First-principles data

formula & method & shortest adatom–Au bond length at the saddle point of the hop with the lowest activation energy [Å] & transition-state height above the clean surface's topmost atom, for the lowest-barrier hop [Å] & Bader charge at the saddle point for the most favorable hop [e] & magnitude of the Hirshfeld atomic spin population N↑ − N↓ of the adatom at the easiest hop's saddle point [μB] \\
\hline
lone Na ad-atom on Au(100) & r2SCAN+rVV10 & 2.83 & 2.39 & 0.87 & 0.00 \\